{"formula": "Ge2Pd", "sg": "Cmce", "xc": "PBEsol", "density [g/cm³]": 8.15, "energy above competing phases [meV/atom]": 56, "states at Fermi level [per eV per atom]": 0.34}
{"formula": "BaMgSn", "sg": "P4/nmm", "xc": "PBEsol", "density [g/cm³]": 4.85, "states at Fermi level [per eV per atom]": 0.12}
{"formula": "S10Se4Si7", "sg": "Ibam", "xc": "r²SCAN+rVV10", "density [g/cm³]": 2.60, "energy above competing phases [meV/atom]": 16, "cohesive energy [eV/atom]": 4.24}
{"formula": "Mo3OsPt2", "sg": "Pmma", "xc": "PBEsol", "density [g/cm³]": 16.26, "energy above competing phases [meV/atom]": -29, "states at Fermi level [per eV per atom]": 0.58}
{"formula": "C2Nb3S2", "sg": "P-3m1", "xc": "r²SCAN", "density [g/cm³]": 5.89, "energy above competing phases [meV/atom]": 74, "cohesive energy [eV/atom]": 6.65, "states at Fermi level [per eV per atom]": 0.49}
{"formula": "As6Ca5Sn2", "sg": "Pbam", "xc": "r²SCAN", "density [g/cm³]": 4.40, "energy above competing phases [meV/atom]": -13, "cohesive energy [eV/atom]": 3.66}
{"formula": "GaLaNi2", "sg": "Pmma", "xc": "r²SCAN", "density [g/cm³]": 7.65, "energy above competing phases [meV/atom]": 5, "cohesive energy [eV/atom]": 4.53, "states at Fermi level [per eV per atom]": 0.50}
{"formula": "I3La2Li", "sg": "I4/mmm", "xc": "r²SCAN+rVV10", "density [g/cm³]": 5.79, "energy above competing phases [meV/atom]": 81, "cohesive energy [eV/atom]": 3.64, "states at Fermi level [per eV per atom]": 0.60}
{"formula": "Sb4Se5Te", "sg": "P21/c", "xc": "r²SCAN+rVV10", "density [g/cm³]": 5.64, "energy above competing phases [meV/atom]": 29, "cohesive energy [eV/atom]": 2.94}
{"formula": "NiPd2Si3", "sg": "Pnma", "xc": "r²SCAN", "density [g/cm³]": 7.12, "energy above competing phases [meV/atom]": 36, "cohesive energy [eV/atom]": 4.96, "states at Fermi level [per eV per atom]": 0.26}
{"formula": "BMgPd3", "sg": "Pm-3m", "xc": "r²SCAN", "density [g/cm³]": 8.20, "energy above competing phases [meV/atom]": 87, "cohesive energy [eV/atom]": 4.48, "states at Fermi level [per eV per atom]": 0.62}
{"formula": "N7Sc2Ta3", "sg": "C2/m", "xc": "r²SCAN", "density [g/cm³]": 6.83, "energy above competing phases [meV/atom]": 191, "cohesive energy [eV/atom]": 6.81}
{"formula": "Al20Ga6Na2NiO41", "sg": "C2/m", "xc": "r²SCAN", "density [g/cm³]": 4.15, "energy above competing phases [meV/atom]": 23, "cohesive energy [eV/atom]": 5.94}
{"formula": "Al6Cu4P16S", "sg": "Fd-3m", "xc": "r²SCAN+rVV10", "density [g/cm³]": 3.12, "energy above competing phases [meV/atom]": 103, "cohesive energy [eV/atom]": 4.01, "states at Fermi level [per eV per atom]": 0.32}
{"formula": "Ag2BaSSe3Si", "sg": "Cm", "xc": "r²SCAN+rVV10", "density [g/cm³]": 5.41, "energy above competing phases [meV/atom]": 11, "cohesive energy [eV/atom]": 4.02}
{"formula": "Cu2HgSnTe4", "sg": "Pnma", "xc": "r²SCAN+rVV10", "density [g/cm³]": 6.59, "energy above competing phases [meV/atom]": 44, "cohesive energy [eV/atom]": 2.93, "measured": "Cu2HgSnTe4 (tetragonal, I-42m): density = 6.66 g/cm³ (directly measured, not X-ray)"}